Calculations on ZrSiSe (zirconium silicon selenide) [P4/nmm, no. 129] with r2SCAN, for its lowest face yield a surface energy γ of 0.15 J m⁻² and a work function of 4.85 eV.

With r²SCAN, we obtain for Fe6Ge2B [P-62m, no. 189] a K0 of 180 GPa.

Calculations on Ni4Ga3Sb [Im-3m, no. 229] with r2SCAN+rVV10 yield a formation energy from the elements of -0.17 eV per atom.

With r²SCAN, we obtain for FeWN2 [P-6m2, no. 187] a V/N of 9.8 A^3/atom.

Calculations on NaLa(CN2)2 [I422, no. 97] with HSE06 yield a calculated minimum direct energy gap of 4.44 eV.

Calculations on RbIn2Te4 [Cmce, no. 64] with r2SCAN+rVV10 yield a magnetic moment per atom of 0.00 μB/atom.

Calculations on the (103) surface of La3GeC [Pnma] with r²SCAN yield a surface energy per unit area of 0.83 J m⁻².

Calculations on Sc2Mn3Co [C2/m] with r²SCAN yield a largest atomic magnetic moment of 3.31 Bohr magnetons, a magnetisation μ0M of 0.30 T, a modulus of the electron spin polarization P(EF) of 4 % and a ferromagnetic stabilization energy relative to the lowest competing magnetic order of -106 meV per magnetic atom.

Calculations on Cu2InBSe4 [I-4, no. 82] with r2SCANh yield a calculated minimum direct energy gap of 1.66 eV, a crystallographic density Dx of 5.75 g/cm^3 and an E_hull (compound itself excluded from the hull) of 28 meV/atom.

Calculations on Li2TeO4 [P21/c] with r2SCAN+rVV10 yield a CB to CB+1 separation ΔE at the CBM k-point of 3.83 eV, a minimum energy spacing between the highest and second-highest valence bands near the band edge of 0.38 eV, a mh* along the lightest direction of 1.48 m_0, a mh* along the heaviest direction of 5.82 m_0, an energy separation between the VBM and the opposite-spin valence band edge of 0.00 eV and a VB1–VB2 splitting at the VBM of 0.55 eV.

With r²SCAN, we obtain for Ir2TaO6 [P4_2/mnm, no. 136] a formation energy from the elements of -1.67 eV per atom.

With r²SCAN, we obtain for Na2ZnP2O7 (sodium zinc pyrophosphate) [P4_2/mnm, no. 136] a crystallographic density Dx of 3.11 g/cm^3, an E_hull (compound itself excluded from the hull) of 9 meV/atom and a cohesive energy of the solid of 4.86 eV per atom.

With r²SCAN, we obtain for the (0001) surface of KZr2CO2 [P-3m1] a workfunction of 2.60 eV.

With r²SCAN, we obtain for In2SiO5 [P-1, no. 2] a crystallographic density Dx of 5.71 g/cm^3, an E_hull (compound itself excluded from the hull) of 29 meV/atom and a cohesive energy of the solid of 5.23 eV per atom.

With r²SCAN, we obtain for LiCu2TaSe4 [P-42m, no. 111] an ε_elec from r2SCAN of 5.16.

With the study of doping limits (r2SCAN, against HSE06's band edges), we obtain for ordered GaSb0.125As0.875 [Pmm2, no. 25] an n-type Fermi-level limit below EC of -0.34 eV and a p-type Fermi-level pinning energy above the valence-band maximum of -1.04 eV.